First-principles data

Task: estimate the HSE06 result for a lutetium-on-tantalum substitution (Lu<sub>Ta</sub>) in wolframite-type indium tantalate (1 in every 4 substituted).
Answer: computed maximum bandgap in the neighbourhood of the Fermi energy 3.320 eV, computed E<sub>LUMO</sub> − E<sub>HOMO</sub> 1.556 eV, total magnetic moment per cell 2 Bohr magnetons and maximum local spin moment 0.772 Bohr magnetons

Task: estimate the HSE06 result for the (100) surface plane of intermetallic NiSn<sub>4</sub> (P4/nbm) (film thickness 9.4 Å).
Answer: density of electronic states g(E) within roughly 0.2 eV on either side of the Fermi level 0.323 states/eV per atom

Task: estimate the r2SCAN result for intermetallic Ta<sub>4</sub>VMo (P4/mmm).
Answer: cell volume per atom 16.8 Å³ per atom

Task: estimate the r2SCAN result for the (10-10) surface plane of intermetallic In<sub>5</sub>Bi (R32) (film thickness 6.6 Å) (remark: doubtful: the cells may differ in a second way, such as a distortion that only some of them made, so their differences needn't come from the stated change).
Answer: workfunction 4.00 eV

Q: What does r2SCAN+rVV10 give for a neutral bismuth monovacancy (V<sub>Bi</sub>) (site 1 of 2) in Bi<sub>2</sub>GeMnS<sub>6</sub> (R3) (periodic cell with 30 atoms) (remark: not the ground state; doubtful: the cells may differ in a second way, such as a distortion that only some of them made, so their differences needn't come from the stated change)?
A: The total magnetic moment per cell is 10 Bohr magnetons and the maximum local spin moment is 4.203 Bohr magnetons.

Task: estimate the r2SCAN-L result for N substituting for C in Zr3V3C (Fd-3m) (1 in 4) (remark: doubtful: it includes the strain energy of another functional's geometry).
Answer: ΔE<sub>sub</sub> -2.34 eV

Task: estimate the PET-OMAD-S (machine-learned potential) result for Ag5Cu2Al7 (P-6m2).
Answer: single-crystal elastic constant C44 44.33 GPa and ν (Hill average) 0.334

Task: estimate the r2SCAN0 result for a neutral arsenic monovacancy (V<sub>As</sub>) (next to 1 B) in Al<sub>3</sub>As<sub>5</sub>B<sub>2</sub> (Cm) (periodic cell with 30 atoms).
Answer: total magnetic moment per cell 1 Bohr magnetons

Task: estimate the PBEsol result for ordered Hf<sub>0.5</sub>Zr<sub>0.5</sub>N (Pmmn).
Answer: bulk elastic modulus 279 GPa

Task: estimate the rMS-RPBEl result for the (110) surface plane of intermetallic Y<sub>2</sub>PtIn (P4/mmm) (film thickness 7.5 Å).
Answer: workfunction 3.33 eV

Task: estimate the MS-B86bl result for a tin-on-indium substitution (Sn<sub>In</sub>) in intermetallic Sc<sub>3</sub>AuIn<sub>2</sub> (P4/mmm) (1 in every 8 substituted).
Answer: density of electronic states g(E) within roughly 0.4 eV on either side of the Fermi level 0.795 states/eV per atom

Q: What does PBEsol give for intermetallic ScZr<sub>2</sub>Fe (Pnma)?
A: The bulk elastic modulus is 101 GPa.

Task: estimate the LDA result for Nb2VMo (F-43m).
Answer: density of electronic states g(E) within roughly 0.4 eV on either side of the Fermi level 1.226 states/eV per atom

Task: estimate the HSE06 result for a neutral gallium monovacancy (V<sub>Ga</sub>) in Ga<sub>2</sub>S<sub>2</sub>Se<sub>2</sub>Sr (Cccm) (periodic cell with 42 atoms).
Answer: mean radial shift ⟨Δr⟩ of the defect's first neighbours (negative if inward) -0.248 angstrom and largest displacement magnitude among host-lattice atoms 0.661 angstrom

Q: What does PBEsol give for a neutral boron interstitial (B<sub>i</sub>) in Y<sub>2</sub>NiSi<sub>3</sub> (yttrium nickel silicide) (P6/mmm) (periodic cell with 24 atoms)?
A: The density of electronic states g(E) within roughly 0.4 eV on either side of the Fermi level is 0.355 states/eV per atom.

Task: estimate the PBEsol result for intermetallic MnPt<sub>4</sub>Ni<sub>5</sub> (P4/m).
Answer: density of electronic states g(E) within roughly 0.4 eV on either side of the Fermi level 1.357 states/eV per atom, spin polarization around the Fermi energy -16.53 % and maximum local spin moment 3.327 Bohr magnetons